Calculations on Ge substituting for As in Cd₂SiAs₄ (space group #62) (on the 4c site with fractional coordinates (0.11, 0.25, 0.43)) with r2SCAN with HSE06 band edges yield a charge-state transition level (1−/0) referenced to the VBM of 0.02 eV and a charge-state transition level (1−/0) under the CBM of 0.75 eV. With DFT (r2SCAN), we obtain for a (010)-oriented surface of Al₂Sr₃N₄ (space group #52) (a half layer of SrAl termination above N) a lowest empty surface level below the bottom of the conduction band of 1.77 eV and a mean in-plane tensile surface stress of 0.9 N/m. With r2SCAN+rVV10 with HSE06 band edges, we obtain for I on Te's site in LaGaTe2 (space group P21/m) (site 2e at 0.7 0.25 0.42, in the growth that favours it most) a defect formation energy with EF halfway between the VBM and CBM of 0.48 eV. With hybrid DFT (HSE06), we obtain for C₅H₄CdN₂O₅ (space group #14) a theoretical 1L band gap of 4.64 eV. With r2SCAN with HSE06 band edges, we obtain for interstitial Zr in Ruddlesden–Popper Zr₂Ba₃O₇ (at the chemical potential limit most favorable to the defect) (remark: further charges may be stable) a formation energy in the +4 charge state with the Fermi level at the valence band maximum of -9.79 eV and a formation energy in the +3 charge state with the Fermi level at the valence band maximum of -5.77 eV. Calculations on Fe on Be's site in α-BeI2 (space group Ibam) with r2SCAN+rVV10 with HSE06 band edges yield a PL FWHM (300 K, hole capture, initial charge -1) of 0.42 eV. Calculations on Y₂BaO₄ (space group #62) with DFT (r2SCAN) yield an E_form of -3.6 eV atom⁻¹. With DFT (r2SCAN), we obtain for a (100)-oriented surface of Sn₂Ni₂La (space group #129) (Sn2Ni2La termination above Sn2Ni2La) a work function of 4.0 eV.